InAl3Sb2As2 (space group R3m) by PBEsol0 => volume per atom 26.7 Å^3/atom